{"compound": "aluminum-doped 4H-SiC with a doping concentration of 10^20.7 cm⁻³, annealed at 1250 °C after growth at 2200 °C, an anion share of 1 and a hydrogen pressure of 10^−3 bar", "method": "VASP (PBEsol)", "remark": "hydrogen from H2 or its compound with the anion, whichever gives it the lower chemical potential", "log10 of the free hole concentration p in cm⁻³": 20.70, "acceptor transition level relative to the VBM [eV]": 0.160, "dopant supersaturation [eV]": -0.00406}
{"compound": "Al impurity in Cu at 600 °C and −0.9 GPa", "method": "PBEsol barriers and modes in the five-frequency model", "remark": "positive pressure is hydrostatic tension", "log₁₀ D_solute (cm²/s)": -13.91}
{"compound": "K2AsF5", "space_group": "Cmcm, #63", "method": "r2SCAN", "volume [A^3/atom]": 15.7}
{"compound": "CeNi4In", "space_group": "F-43m, #216", "method": "r2SCAN", "largest atomic magnetic moment [Bohr magnetons]": 0.15, "μ_0M_s [T]": 0.05, "absolute spin polarisation at the Fermi level [%]": 5, "min(E_non-FM) − EFM [meV per magnetic atom]": 1}